First-principles data

* Na5FeO4 (Pbca): r²SCAN+U avg. Bader vol. (Na) 9.1 Å³, avg. Bader vol. (Fe) 9.9 Å³, avg. Bader vol. (O) 20.5 Å³
* C22H14N2 (P-1): r²SCAN+rVV10 electron effective mass m* 2.00 m_e